When the reaction O-H* + Ta(NMe2)5 → O-Ta(NMe2)4* + HNMe2 (first ligand exchange) on hydroxylated w-ZnO(10-10) (3.0 terminal OH, 3.0 bridging OH and 3.0 H2O per nm²) (1.34 nm² surface cell) is calculated with rev-vdW-DF2//r2SCAN+rVV10 (remark: not checked against measurements), the reactant adsorption energy (negative if bound) is -0.68 eV, the net reaction energy including product desorption, from separated reactants to separated products is -0.20 eV, the best-site reaction energy including product desorption, from separated reactants to separated products (best of the sites found) is -1.28 eV, the reaction energy from separated reactants to adsorbed products, before desorption is -0.95 eV and the energy required to desorb the gaseous product is 0.75 eV. We ran r2SCAN+rVV10 on an O atom (in OH; bonded to H, and to Si of the surface; donating an H bond to O; one of 2 alike) of reacted H2O2 (split into 2 × OH (on Si)) on H-terminated Si(110) (one H per top-layer Si atom) (0.80 nm⁻² coverage) (remark: other products may be lower) and found that its internuclear distance of the oxygen-hydrogen bond is 0.97 Å, its O–Si(surf) bond length is 1.66 Å, its d(H···O) of the donated H-bond is 1.85 Å and its vertical distance above the highest heavy atom of the adsorbate-free surface is -0.6 Å. When gaseous Nb(CF3)Cl4 (name: tetrachloro(trifluoromethyl)niobium) is calculated with ωB97M-V//ωB97X-D3(BJ), the niobium 4d content of the orbital containing the added electron in the relaxed negative ion is 71 %, the chlorine 3p content of the orbital containing the added electron in the relaxed negative ion is 23 %, the fraction of the relaxed anion's excess-electron orbital outside the occupied free-atom shells is 6 % and the rms radius of the added electron's orbital at the anion equilibrium geometry is 1.6 Å. When SiHI2* on Si-terminated RhSi(011) (MnP prototype, b < a < c) at a preadsorbed I coverage of 8.2 nm⁻² (surface cell area 1.58 nm²) is calculated with rev-vdW-DF2 (remark: this method missed its lab check on clean surfaces; the layer rearranges into a higher form than its reference, and a lower one may exist), the ΔEf (vs. HI(g), SiH4(g), H2(g)) is -0.63 eV. We ran RPBE//rev-vdW-DF2 on the reaction SiHCl3* → SiHCl2* + Cl* on Si-terminated IrSi(011) (axes b < a < c) precovered with 7.6 Si per nm² (1.57 nm² cell) (remark: the surface itself rearranges; a pose with a barely broken bond is lower; an adsorbed state may be short-lived; the saddle is mainly another motion than the bond's breaking) and found that its reverse activation barrier from the separately adsorbed products is 1.37 eV. When gallium-site germanium adjacent to gallium-site beryllium in beta-gallium oxide (C2/m) (charge 0, on the Ga site with 4 O at 1.84 to 1.87 Å, atom: Be with 4 O at 1.64 to 1.78 Å, part of the defect) is calculated with r2SCAN ΔSCF (remark: such values missed their lab check, which had only other elements; functionals differ on Be's initial-state shifts), the Be 1s BE shift due to initial-state effects, relative to the Be-on-Ga defect at q = -1 is 0.59 eV and the core-hole screening contribution to the Be 1s binding-energy shift with respect to substitutional Be_Ga with charge -1 is -0.02 eV. When oxygen-site nitrogen in hexagonal lanthanum oxide (P-3m1) (overall spin moment 0 μB when the defect charge is +1, 1 μB when it is 0, metastable arrangement when it is +1) is calculated with HISS (remark: one charge is never the lowest (negative U); a lower electronic state was found; the carrier changes its orbital on the way; the host also self-traps holes; such barriers missed their lab check, and real ones can be far lower), the ΔEb for h⁺ capture (Marcus), initial charge state 0 is 0.03 eV. When one H2 molecule in amorphous La2Si2O7 network (at one cell's bottleneck, in a ring of 3 La, 1 Si and 4 O atoms, centred 1.73 Å from the nearest atom of the undisturbed glass, closest contact H to O 1.99 Å) is calculated with transition-state theory on r2SCAN+rVV10 (remark: not checked against measurements; a learned potential made the glass; bonds of the glass change; a lower path may be missing; uncertain by an order of magnitude or more; a real film may be far more permeable), the log10 permeability coefficient (mol m⁻¹ s⁻¹ Pa⁻¹) for that cell at 25 °C, dilute gas is -33.5, the log10 permeability coefficient (mol m⁻¹ s⁻¹ Pa⁻¹) for that cell at 200 °C, dilute gas is -26.2, the log10 permeability coefficient (mol m⁻¹ s⁻¹ Pa⁻¹) for that cell at 400 °C, dilute gas is -22.5 and the log10 permeability coefficient (mol m⁻¹ s⁻¹ Pa⁻¹) for that cell at 900 °C, dilute gas is -18.6.